Relaxed structures from a DFT study of AlH(CH3)2 adsorbed on Al-terminated Al3Ta(110) precovered with 17.2 Al per nm²

They can include metastable forms and reference structures, such as a clean host or a free molecule. Learned potentials proposed many of the starting structures, and made any amorphous part.

A slab (Al91C2H7Ta18), relaxed in rev-vdW-DF2 with the first 48 atoms held:
118
Lattice="10.8783 0 0 -2.7196 12.8247 0 0 0 27.5" pbc="T T F"
Al 1.36 2.138 6
Al 4.079 2.138 6
Al 6.799 2.138 6
Al 9.518 2.138 6
Al -1.36 6.412 6
Al 1.36 6.412 6
Al 4.079 6.412 6
Al 6.799 6.412 6
Al -1.36 10.687 6
Al 1.36 10.687 6
Al 4.079 10.687 6
Al 6.799 10.687 6
Al 0 0 7.36
Ta 2.72 0 7.36
Al 5.439 0 7.36
Ta 8.159 0 7.36
Ta 0 4.275 7.36
Al 2.72 4.275 7.36
Ta 5.439 4.275 7.36
Al 8.159 4.275 7.36
Al 0 8.55 7.36
Ta 2.72 8.55 7.36
Al 5.439 8.55 7.36
Ta 8.159 8.55 7.36
Al 1.36 2.138 8.72
Al 4.079 2.138 8.72
Al 6.799 2.138 8.72
Al 9.518 2.138 8.72
Al -1.36 6.412 8.72
Al 1.36 6.412 8.72
Al 4.079 6.412 8.72
Al 6.799 6.412 8.72
Al -1.36 10.687 8.72
Al 1.36 10.687 8.72
Al 4.079 10.687 8.72
Al 6.799 10.687 8.72
Ta 0 0 10.079
Al 2.72 0 10.079
Ta 5.439 0 10.079
Al 8.159 0 10.079
Al 0 4.275 10.079
Ta 2.72 4.275 10.079
Al 5.439 4.275 10.079
Ta 8.159 4.275 10.079
Ta 0 8.55 10.079
Al 2.72 8.55 10.079
Ta 5.439 8.55 10.079
Al 8.159 8.55 10.079
Al 1.358 2.136 11.436
Al 4.08 2.135 11.435
Al 6.802 2.139 11.439
Al 9.515 2.14 11.442
Al 1.36 6.412 11.436
Al 4.079 6.408 11.442
Al 6.8 6.41 11.439
Al 9.517 6.412 11.434
Al -1.36 10.686 11.44
Al 1.359 10.684 11.437
Al 4.08 10.685 11.444
Al 6.796 10.686 11.441
Ta -0.002 4.276 12.722
Ta 5.447 4.266 12.749
Ta 2.72 8.543 12.736
Ta 8.158 8.548 12.734
Ta -0.002 12.82 12.736
Ta 5.433 12.821 12.755
Al 2.718 4.265 12.943
Al -0.002 8.531 12.939
Al 5.442 8.53 12.944
Al 2.715 12.812 12.926
Al 8.154 12.82 12.938
Al 8.166 4.278 12.956
Al 1.357 2.13 14.15
Al 4.085 2.113 14.162
Al 6.808 2.135 14.152
Al 9.514 2.147 14.171
Al 1.359 6.399 14.164
Al 4.082 6.393 14.178
Al 6.806 6.394 14.168
Al 9.517 6.396 14.159
Al -1.357 10.666 14.17
Al 1.356 10.664 14.163
Al 4.086 10.663 14.181
Al 6.806 10.662 14.169
Al -0.013 4.243 15.532
Al 5.464 4.232 15.584
Al 2.718 8.523 15.555
Al 8.161 8.499 15.558
Al 0.015 12.795 15.556
Al 5.492 12.761 15.585
Al 2.74 12.73 15.793
Al 2.719 4.242 15.853
Al -0.001 8.495 15.868
Al 5.445 8.484 15.879
Al -2.676 12.728 15.851
Al 8.161 4.111 16.018
Al 1.377 2.088 16.946
Al 4.063 2.07 16.918
Al 9.615 2.054 16.972
Al 6.81 6.341 16.985
Al 9.51 6.341 16.977
Al 1.356 6.365 16.989
Al 4.076 6.365 17.003
Al -1.337 10.62 17
Al 1.369 10.638 16.987
Al 4.093 10.617 16.998
Al 6.81 10.614 16.994
Al 6.897 1.923 17.082
H 6.885 1.595 18.799
Al 5.243 1.853 19.338
H 5.724 4.405 19.484
H 2.269 12.122 19.708
C 5.229 3.662 20.13
C 4.649 0.202 20.235
H 3.55 0.159 20.297
H 4.199 4.012 20.305
H 5.752 3.662 21.101
H 5.042 0.163 21.264

A slab (Al91C2H7Ta18), relaxed in rev-vdW-DF2 with the first 48 atoms held:
118
Lattice="10.8783 0 0 -2.7196 12.8247 0 0 0 27.5" pbc="T T F"
Al 1.36 2.138 6
Al 4.079 2.138 6
Al 6.799 2.138 6
Al 9.518 2.138 6
Al -1.36 6.412 6
Al 1.36 6.412 6
Al 4.079 6.412 6
Al 6.799 6.412 6
Al -1.36 10.687 6
Al 1.36 10.687 6
Al 4.079 10.687 6
Al 6.799 10.687 6
Al 0 0 7.36
Ta 2.72 0 7.36
Al 5.439 0 7.36
Ta 8.159 0 7.36
Ta 0 4.275 7.36
Al 2.72 4.275 7.36
Ta 5.439 4.275 7.36
Al 8.159 4.275 7.36
Al 0 8.55 7.36
Ta 2.72 8.55 7.36
Al 5.439 8.55 7.36
Ta 8.159 8.55 7.36
Al 1.36 2.138 8.72
Al 4.079 2.138 8.72
Al 6.799 2.138 8.72
Al 9.518 2.138 8.72
Al -1.36 6.412 8.72
Al 1.36 6.412 8.72
Al 4.079 6.412 8.72
Al 6.799 6.412 8.72
Al -1.36 10.687 8.72
Al 1.36 10.687 8.72
Al 4.079 10.687 8.72
Al 6.799 10.687 8.72
Ta 0 0 10.079
Al 2.72 0 10.079
Ta 5.439 0 10.079
Al 8.159 0 10.079
Al 0 4.275 10.079
Ta 2.72 4.275 10.079
Al 5.439 4.275 10.079
Ta 8.159 4.275 10.079
Ta 0 8.55 10.079
Al 2.72 8.55 10.079
Ta 5.439 8.55 10.079
Al 8.159 8.55 10.079
Al 1.359 2.137 11.435
Al 4.081 2.137 11.435
Al 6.798 2.135 11.437
Al 9.518 2.133 11.442
Al -1.359 6.41 11.439
Al 1.361 6.411 11.44
Al 4.079 6.411 11.443
Al 6.8 6.41 11.438
Al -1.359 10.686 11.438
Al 1.363 10.689 11.442
Al 4.077 10.689 11.439
Al 6.797 10.685 11.434
Ta 2.723 0.002 12.723
Ta -0.002 4.267 12.735
Ta 5.44 4.274 12.733
Ta 8.16 8.546 12.736
Ta 5.43 12.815 12.746
Ta 2.725 8.545 12.756
Al 2.72 4.256 12.94
Al 8.157 4.254 12.939
Al 0.005 8.545 12.939
Al 5.443 8.538 12.927
Al 8.159 12.814 12.945
Al 5.433 0.001 12.958
Al 1.358 2.122 14.162
Al 4.082 2.119 14.162
Al 6.796 2.119 14.162
Al 9.516 2.118 14.18
Al 1.352 6.384 14.17
Al 4.074 6.385 14.178
Al 6.802 6.389 14.166
Al 9.513 6.39 14.166
Al -1.358 10.678 14.155
Al 1.364 10.695 14.17
Al 4.069 10.684 14.157
Al 6.793 10.662 14.158
Al 0.019 12.788 15.535
Al -0.004 4.246 15.557
Al 5.443 4.22 15.556
Al 2.664 8.477 15.582
Al 8.136 8.517 15.559
Al 5.413 12.784 15.577
Al 5.416 8.432 15.795
Al 2.717 4.204 15.867
Al 8.156 4.214 15.868
Al -0.051 8.458 15.853
Al 8.159 12.789 15.853
Al 2.722 12.647 16.042
Al 6.806 10.613 16.917
Al 1.362 2.079 16.992
Al 4.093 2.059 16.981
Al 6.792 2.068 16.978
Al 9.523 2.092 17.001
Al 1.346 6.339 16.993
Al 4.062 6.323 16.997
Al 6.79 6.345 16.987
Al 9.493 6.347 17.001
Al -1.385 10.637 16.954
Al 1.256 10.601 16.977
Al 3.977 10.447 17.082
H 3.984 10.097 18.795
Al 5.621 10.384 19.337
H 7.817 0.102 19.483
H 5.907 7.832 19.705
C 5.609 12.194 20.128
C 6.236 8.74 20.233
H 7.335 8.71 20.297
H 6.634 12.56 20.296
H 5.092 12.187 21.102
H 5.841 8.696 21.261

A slab (Al91C2H7Ta18), relaxed in rev-vdW-DF2 with the first 48 atoms held:
118
Lattice="10.8783 0 0 -2.7196 12.8247 0 0 0 27.5" pbc="T T F"
Al 1.36 2.138 6
Al 4.079 2.138 6
Al 6.799 2.138 6
Al 9.518 2.138 6
Al -1.36 6.412 6
Al 1.36 6.412 6
Al 4.079 6.412 6
Al 6.799 6.412 6
Al -1.36 10.687 6
Al 1.36 10.687 6
Al 4.079 10.687 6
Al 6.799 10.687 6
Al 0 0 7.36
Ta 2.72 0 7.36
Al 5.439 0 7.36
Ta 8.159 0 7.36
Ta 0 4.275 7.36
Al 2.72 4.275 7.36
Ta 5.439 4.275 7.36
Al 8.159 4.275 7.36
Al 0 8.55 7.36
Ta 2.72 8.55 7.36
Al 5.439 8.55 7.36
Ta 8.159 8.55 7.36
Al 1.36 2.138 8.72
Al 4.079 2.138 8.72
Al 6.799 2.138 8.72
Al 9.518 2.138 8.72
Al -1.36 6.412 8.72
Al 1.36 6.412 8.72
Al 4.079 6.412 8.72
Al 6.799 6.412 8.72
Al -1.36 10.687 8.72
Al 1.36 10.687 8.72
Al 4.079 10.687 8.72
Al 6.799 10.687 8.72
Ta 0 0 10.079
Al 2.72 0 10.079
Ta 5.439 0 10.079
Al 8.159 0 10.079
Al 0 4.275 10.079
Ta 2.72 4.275 10.079
Al 5.439 4.275 10.079
Ta 8.159 4.275 10.079
Ta 0 8.55 10.079
Al 2.72 8.55 10.079
Ta 5.439 8.55 10.079
Al 8.159 8.55 10.079
Al 1.359 2.138 11.442
Al 4.079 2.138 11.437
Al 6.801 2.137 11.433
Al 9.515 2.139 11.441
Al 1.356 6.415 11.443
Al 4.081 6.412 11.437
Al 6.803 6.407 11.449
Al 9.514 6.411 11.444
Al -1.361 10.69 11.44
Al 1.361 10.69 11.439
Al 4.077 10.689 11.43
Al 6.804 10.688 11.433
Ta 2.722 0.006 12.737
Ta -0.015 4.282 12.75
Ta 5.448 4.269 12.722
Ta 2.722 8.556 12.738
Ta 8.158 8.552 12.745
Ta 5.441 12.811 12.752
Al 5.441 0.019 12.936
Al 2.718 4.282 12.944
Al -0.003 8.557 12.933
Al 5.44 8.552 12.894
Al 0.003 0.023 12.954
Al 8.155 4.27 12.965
Al 4.084 10.695 14.143
Al 4.078 2.15 14.165
Al 6.802 2.133 14.155
Al 9.511 2.147 14.174
Al 1.357 2.162 14.178
Al 1.357 6.425 14.175
Al 4.088 6.418 14.163
Al 6.802 6.396 14.187
Al 9.5 6.428 14.184
Al -1.349 10.719 14.167
Al 1.373 10.713 14.173
Al 6.803 10.694 14.152
Al 5.465 4.256 15.517
Al 2.72 0.046 15.558
Al 8.155 0.027 15.585
Al -0.097 4.344 15.573
Al 2.754 8.56 15.562
Al 8.217 8.63 15.556
Al 5.458 8.571 15.687
Al 0.067 8.67 15.813
Al 0.004 0.131 15.916
Al 5.446 0.061 15.89
Al 2.704 4.339 15.86
Al 8.064 4.63 16.262
Al 4.165 6.433 16.948
Al 6.845 10.761 16.912
Al 4.06 2.188 16.997
Al 6.792 2.232 16.973
Al 1.345 2.252 17.013
Al 9.467 2.28 16.978
Al 1.423 6.494 16.993
Al -1.25 6.634 17.033
Al 1.395 10.749 17.004
Al 4.094 10.691 16.951
Al -1.332 10.787 16.971
Al 6.829 6.913 17.323
H 6.859 7.93 18.758
H 3.394 8.329 19.092
Al 5.867 9.329 19.149
C 4.113 8.713 19.832
H 8.058 10.405 20.101
H 3.624 9.547 20.364
C 6.995 10.399 20.379
H 6.655 11.446 20.432
H 4.291 7.91 20.569
H 6.908 9.968 21.392

A slab (Al91C2H7Ta18), relaxed in rev-vdW-DF2 with the first 48 atoms held:
118
Lattice="10.8783 0 0 -2.7196 12.8247 0 0 0 27.5" pbc="T T F"
Al 1.36 2.138 6
Al 4.079 2.138 6
Al 6.799 2.138 6
Al 9.518 2.138 6
Al -1.36 6.412 6
Al 1.36 6.412 6
Al 4.079 6.412 6
Al 6.799 6.412 6
Al -1.36 10.687 6
Al 1.36 10.687 6
Al 4.079 10.687 6
Al 6.799 10.687 6
Al 0 0 7.36
Ta 2.72 0 7.36
Al 5.439 0 7.36
Ta 8.159 0 7.36
Ta 0 4.275 7.36
Al 2.72 4.275 7.36
Ta 5.439 4.275 7.36
Al 8.159 4.275 7.36
Al 0 8.55 7.36
Ta 2.72 8.55 7.36
Al 5.439 8.55 7.36
Ta 8.159 8.55 7.36
Al 1.36 2.138 8.72
Al 4.079 2.138 8.72
Al 6.799 2.138 8.72
Al 9.518 2.138 8.72
Al -1.36 6.412 8.72
Al 1.36 6.412 8.72
Al 4.079 6.412 8.72
Al 6.799 6.412 8.72
Al -1.36 10.687 8.72
Al 1.36 10.687 8.72
Al 4.079 10.687 8.72
Al 6.799 10.687 8.72
Ta 0 0 10.079
Al 2.72 0 10.079
Ta 5.439 0 10.079
Al 8.159 0 10.079
Al 0 4.275 10.079
Ta 2.72 4.275 10.079
Al 5.439 4.275 10.079
Ta 8.159 4.275 10.079
Ta 0 8.55 10.079
Al 2.72 8.55 10.079
Ta 5.439 8.55 10.079
Al 8.159 8.55 10.079
Al 1.355 2.138 11.438
Al 4.078 2.135 11.436
Al 6.798 2.135 11.438
Al 9.522 2.135 11.443
Al 1.359 6.414 11.432
Al 4.077 6.409 11.432
Al 6.803 6.408 11.44
Al 9.516 6.413 11.444
Al 1.359 10.687 11.432
Al 4.084 10.687 11.44
Al 6.806 10.688 11.446
Al -1.362 10.691 11.45
Ta 2.711 0.003 12.732
Ta 5.431 4.265 12.727
Ta 2.724 8.547 12.717
Ta -0.009 4.288 12.773
Ta 8.169 8.547 12.754
Ta 5.451 12.818 12.751
Al 8.149 4.245 12.941
Al 2.713 4.258 12.932
Al 5.448 8.539 12.927
Al 0.009 8.552 12.915
Al 2.719 12.809 12.949
Al 0.003 0 12.967
Al 4.066 6.388 14.149
Al 1.352 2.137 14.17
Al 4.077 2.115 14.162
Al 6.796 2.115 14.169
Al 9.521 2.127 14.18
Al 1.349 6.432 14.152
Al 6.788 6.361 14.165
Al 9.509 6.402 14.163
Al -1.363 10.679 14.192
Al 1.35 10.658 14.158
Al 4.079 10.673 14.168
Al 6.813 10.675 14.188
Al 5.421 4.225 15.54
Al 2.668 8.52 15.521
Al -0.036 12.815 15.537
Al -0.011 4.251 15.633
Al 8.088 8.456 15.579
Al 5.497 12.777 15.571
Al -0.037 8.393 15.81
Al 5.357 8.437 15.791
Al 2.713 4.175 15.859
Al 8.128 4.18 15.887
Al 2.711 12.735 15.89
Al 8.209 12.528 16.226
Al 6.73 6.309 16.937
Al 1.403 6.369 16.922
Al 1.262 10.591 16.936
Al 1.354 2.038 16.984
Al 6.797 2.043 17.005
Al 9.54 2.027 16.985
Al 4.093 2.072 17
Al 4.051 6.335 16.968
Al 6.673 10.49 17.021
Al 4.001 10.576 16.994
Al 9.419 6.279 17.088
Al -1.43 10.248 17.258
Al -0.189 8.035 18.654
H -1.479 9.216 18.712
H 9.307 5.305 19.085
C 9.493 6.371 19.328
H 8.558 6.754 19.764
H 1.702 9.317 19.899
H -0.62 6.292 20.126
C 1.054 8.457 20.125
H 1.709 7.597 20.338
H 0.487 8.691 21.041

A slab (Al91C2H7Ta18), relaxed in rev-vdW-DF2 with the first 48 atoms held:
118
Lattice="10.8783 0 0 -2.7196 12.8247 0 0 0 27.5" pbc="T T F"
Al 1.36 2.138 6
Al 4.079 2.138 6
Al 6.799 2.138 6
Al 9.518 2.138 6
Al -1.36 6.412 6
Al 1.36 6.412 6
Al 4.079 6.412 6
Al 6.799 6.412 6
Al -1.36 10.687 6
Al 1.36 10.687 6
Al 4.079 10.687 6
Al 6.799 10.687 6
Al 0 0 7.36
Ta 2.72 0 7.36
Al 5.439 0 7.36
Ta 8.159 0 7.36
Ta 0 4.275 7.36
Al 2.72 4.275 7.36
Ta 5.439 4.275 7.36
Al 8.159 4.275 7.36
Al 0 8.55 7.36
Ta 2.72 8.55 7.36
Al 5.439 8.55 7.36
Ta 8.159 8.55 7.36
Al 1.36 2.138 8.72
Al 4.079 2.138 8.72
Al 6.799 2.138 8.72
Al 9.518 2.138 8.72
Al -1.36 6.412 8.72
Al 1.36 6.412 8.72
Al 4.079 6.412 8.72
Al 6.799 6.412 8.72
Al -1.36 10.687 8.72
Al 1.36 10.687 8.72
Al 4.079 10.687 8.72
Al 6.799 10.687 8.72
Ta 0 0 10.079
Al 2.72 0 10.079
Ta 5.439 0 10.079
Al 8.159 0 10.079
Al 0 4.275 10.079
Ta 2.72 4.275 10.079
Al 5.439 4.275 10.079
Ta 8.159 4.275 10.079
Ta 0 8.55 10.079
Al 2.72 8.55 10.079
Ta 5.439 8.55 10.079
Al 8.159 8.55 10.079
Al 1.361 2.14 11.437
Al 4.077 2.138 11.435
Al 6.8 2.138 11.435
Al 9.518 2.142 11.442
Al -1.358 6.415 11.434
Al 1.362 6.41 11.439
Al 4.076 6.41 11.442
Al 6.798 6.414 11.437
Al -1.361 10.69 11.438
Al 1.36 10.689 11.443
Al 4.078 10.689 11.441
Al 6.798 10.69 11.439
Ta 2.719 0.001 12.733
Ta 8.161 0.008 12.735
Ta 0.008 4.285 12.746
Ta 5.436 4.273 12.723
Ta 8.157 8.554 12.736
Ta 2.714 8.555 12.756
Al 0.002 0.021 12.939
Al 5.439 0.019 12.94
Al 8.158 4.285 12.945
Al -0.005 8.562 12.927
Al 5.434 8.555 12.939
Al 2.725 4.274 12.958
Al 1.363 2.156 14.162
Al 4.076 2.156 14.162
Al 6.8 2.152 14.162
Al 9.521 2.157 14.18
Al -1.354 6.438 14.157
Al 1.37 6.416 14.157
Al 4.075 6.404 14.17
Al 6.797 6.422 14.155
Al -1.363 10.711 14.166
Al 1.365 10.714 14.178
Al 4.087 10.715 14.17
Al 6.804 10.71 14.166
Al 5.421 4.311 15.535
Al 8.163 0.029 15.557
Al 2.716 0.054 15.556
Al 0.026 4.317 15.578
Al 2.774 8.621 15.583
Al 8.181 8.582 15.558
Al 0.022 8.666 15.796
Al 0.002 0.061 15.868
Al 5.442 0.07 15.867
Al 8.159 4.311 15.853
Al 5.489 8.641 15.852
Al 2.717 4.45 16.039
Al -1.368 6.487 16.916
Al 1.367 2.206 16.978
Al 4.066 2.215 16.981
Al 6.796 2.196 16.992
Al 9.515 2.183 17.001
Al 4.181 6.498 16.977
Al 6.823 6.462 16.954
Al -1.351 10.754 16.986
Al 1.377 10.776 16.997
Al 4.093 10.759 16.993
Al 6.824 10.752 17
Al 1.46 6.648 17.082
H 1.452 6.992 18.797
Al -0.188 6.719 19.336
H 0.301 4.17 19.491
H -0.45 9.275 19.701
C -0.197 4.913 20.134
C -0.795 8.371 20.225
H 9.651 4.562 20.307
H 8.984 8.413 20.276
H 0.322 4.917 21.106
H -0.411 8.41 21.258
